DFT results

1. amorphous HfO2 with 6.7 OH per nm², reaction O-H* + Hf(NMe2)4 → O-Hf(NMe2)3* + HNMe2 (Hf(NMe2)4 = tetrakis(dimethylamido)hafnium) at a full inhibitor layer of butanethiol (bound by BuSH + OH* → C4H9S* + H2O; 3.3 per nm²), 1.19 nm² cell: rev-vdW-DF2//r2SCAN+rVV10 (remark: not checked against measurements; one patch of a glass that a learned potential made) reaction energy to the adsorbed products, relative to the separated reactants -0.41 eV, net reaction energy with reactants and products at infinite separation -0.75 eV
2. gas-phase dissociative electron attachment e⁻ + Ru(CO)3(NCMe) → Ru(CO)3⁻ + MeCN, NCMe: acetonitrile: PBE0-D3(BJ)//ωB97X-D3(BJ) (remark: not checked against measurements) Eth (thermochemical, 0 K) -0.35 eV
3. amorphous In-Ga-Zn-O (In:Ga:Zn = 4:1:1), H atom (neighbours Zn at 1.66 Å (which has 3 O), In at 2.07 Å (5 O); nearest O at 2.55 and 2.58 Å) at interstitial H (charge -1; as H on metal; nearest metals Zn at 1.7 Å, In at 2.1 Å, Ga at 2.2 Å, In at 3.2 Å and In at 3.7 Å): r²SCAN (remark: such values missed their lab check, which had only other elements; a learned potential made the glass; usually not the lowest form at this charge; includes a lasting rearrangement of the glass) ²H quadrupole coupling constant C_Q 0.052 MHz, electric-field-gradient (EFG) asymmetry η 0.50
4. gaseous InMe2(PH3), name: dimethyl(phosphine)indium: binary-encounter-Bethe (BEB) theory on Hartree-Fock orbitals with an ωB97M-V threshold (remark: not checked against measurements) rate coefficient for ionization by electron impact (Maxwell–Boltzmann distribution, k_BT_e = 2 eV) 1.5e-15 m³/s, rate coefficient for ionization by electron impact (Maxwell–Boltzmann distribution, k_BT_e = 3 eV) 6.9e-15 m³/s, rate coefficient for ionization by electron impact (Maxwell–Boltzmann distribution, k_BT_e = 5 eV) 3.1e-14 m³/s, rate coefficient for ionization by electron impact (Maxwell–Boltzmann distribution, k_BT_e = 10 eV) 1.3e-13 m³/s
5. Hf0.5Zr0.5O2 in the tetragonal P42/nmc phase with 6.25% germanium substitution on the cation sublattice, clamped to the polar phase's (111) plane at +2% biaxial strain, in its own lowest orientation, one quasi-random Hf15Zr15Ge2O64 cell: HSE06 on r2SCAN+rVV10 geometries (remark: the same calculation in r2SCAN+rVV10 missed its lab check; the tetragonal cell is distorted, and is tetragonal only on average) relative energy with respect to the ferroelectric Pca2_1 film -8.6 meV per formula unit
6. RuF4 adsorbate on Al-terminated RuAl(100) bearing 4.7 I atoms nm⁻², 1.07 nm² cell: RPBE//rev-vdW-DF2 (remark: the same calculation in rev-vdW-DF2 missed its lab check on clean surfaces) surface binding energy of the adsorbate, Eb (negative if bound) -5.07 eV, adsorption energy difference from the bare surface (positive if weaker) 2.07 eV
7. bare bixbyite In2O3(111), reaction In* + GeCl4(g) → [1 Ge in In's place, with 1 Cl adsorbed]* + InCl3(g) at a top In atom (originally bonded to 5 O), 1.78 nm² cell: HSE06-D3(BJ)//r2SCAN+rVV10 (remark: not checked against measurements) ΔE of the conversion reaction -0.87 eV
8. wurtzite GaN, P(i) center: r2SCAN with HSE06 band edges (remark: a lower state may be missing; the host's gap may be too narrow) (1+/0) defect level above the top of the valence band 1.67 eV, (1+/0) defect level below the bottom of the conduction band 1.55 eV, (0/1−) defect level above the top of the valence band 2.89 eV, (0/1−) defect level below the bottom of the conduction band 0.32 eV
9. a-Al2O3 between two TiN(001) contacts (5.2 extra O/nm²), Ti atom (bonded to 5 N at 1.93 to 2.15 Å; 2.2 Å from the defect's centre; 0.3 Å into the electrode from the electrode's outer plane) at an O vacancy (1.9 Å into the amorphous Al2O3 from the electrode's outer plane) in a stack: LAK ΔSCF on r2SCAN geometries (remark: atoms' shifts narrowly missed their lab check; one small model of the interface; the stack has a lower, rebuilt form) ΔBE (Ti 2p, same atom, with defect minus without) -0.60 eV
10. 3-atom W cluster on the bare α-MoO3(010) surface, lowest flat-lying form: r2SCAN+rVV10 (remark: an atom lies within the surface; the flat form isn't level) shortest W-W distance in the cluster 2.49 Å, minimum distance to surface O atoms 1.82 Å, Bader net charge on the supported cluster (positive = electron-deficient) 5.23 e, cluster net spin magnetic moment from Hirshfeld analysis 0.0 μ_B, energy to detach the cluster from the support with its shape held frozen (positive if bound) 14.52 eV
11. NiSi (space group Pmmn), r2SCAN structure, axes a < b < c: HSE06 + Boltzmann transport with a constant mean free path (remark: not checked against measurements) transverse orbital magnetoresistance ratio averaged over three axes for field times mean free path of 100 T nm 0.75 %, transverse orbital magnetoresistance ratio averaged over three axes for field times mean free path of 1000 T nm 30 %, longitudinal orbital magnetoresistance Δρ/ρ at Bℓ = 100 T nm, averaged over three axes 0.42 %, longitudinal orbital magnetoresistance Δρ/ρ at Bℓ = 1000 T nm, averaged over three axes 13 %
12. gas-phase ion-pair formation e⁻ + FeCp(CO) → Fe(CO)⁺ + Cp⁻ + e⁻: PBE0-D3(BJ)//ωB97X-D3(BJ) (remark: not checked against measurements) Eth (thermochemical, 0 K) 8.91 eV
13. EtCOOH adsorbed on hydroxylated α-Al2O3(0001), with 15.3 bridging OH per nm², coverage 0.73 per nm², intact: r2SCAN+rVV10 shortest hydrogen-to-acceptor distance, O-H···O, with the H from the adsorbate 1.46 Å, maximum change in O–H bond length upon adsorption 0.080 Å, maximum change in C–O bond length upon adsorption -0.043 Å
14. an O vacancy near the interface of SiO2 on the polar faces of 4H-SiC, 0.9 Å into the amorphous SiO2 from interface 1, the Si face, (0001), of 4H-SiC against SiO2, total charge 0, reaction: Si-Si + H2O → Si-OH + H-Si: r2SCAN + transition-state theory with a kT/h prefactor (remark: one path at one site in one model; the bonds that change differ from those named; an end point may not be fully relaxed; more than one step, with one saddle converged; not checked against measurements) log10(kf/s⁻¹) with zero-point energy correction at 125 °C -9.5, log10(kf/s⁻¹) with zero-point energy correction at 400 °C -0.1, log10 of the ZPE-corrected reverse rate constant in s⁻¹ at 125 °C -13.4, log10 of the ZPE-corrected reverse rate constant in s⁻¹ at 400 °C -2.4
15. Si–W pair (neutral atoms, isolated), lowest electronic state found, positive if the W end is positive: scalar-relativistic r2SCAN dipole at 0.25 Å internuclear separation 3.05 D, dipole at 0.3 Å internuclear separation 2.49 D, dipole at 0.35 Å internuclear separation 1.64 D, dipole at 0.4 Å internuclear separation -0.32 D, dipole at 0.45 Å internuclear separation -0.88 D, dipole at 0.5 Å internuclear separation 2.60 D
16. gas-phase dissociative attachment (e + Si(NH2) → NH2 + Si⁻): B2GP-PLYP-D3(BJ)//ωB97X-D3(BJ) (remark: not checked against measurements) Eth (thermochemical, 0 K) 3.09 eV